Computed values

- RuSbS (P21/c), +0.75% uniaxial strain along [010]: DFT (PBEsol) (remark: doubtful) electron effective mass 0.65 m_0
- Cd2HfTiO6 (R3): DFT (PBE) electron effective mass 0.43 m_0
- half-Heusler HfNiSi: DFT (PBE) electron effective mass 0.63 m_0
- CdO4Sc2 (No. 227): RPBE electron effective mass 0.37 m_0